Nb4Ru5Co (C2/m), (110) surface, 11.9 Å film
functional: HSE06
calculated band gap E_g: 0.0 eV